DFT results

We ran rev-vdW-DF2 on the band of the bend of OH bonded to Si (the lower in wavenumber of 2 such; one mode per cell) at the reacting site after the step O-Ru(EtCp)* + N2H4 → O-Ru(NHNH2)* + EtCpH (earlier: Ru(EtCp)(dmpd) binds at O-H and loses dmpd as Hdmpd; dmpd = 2,4-dimethylpentadienyl) on hydroxylated (101) face of α-cristobalite SiO2 with 4.9 OH nm⁻² present as single silanols (computational cell 1.6 nm² in area) (remark: such values missed their lab check in r2SCAN+rVV10; the product may have lower forms) and found that its harmonic frequency is 1046 cm⁻¹.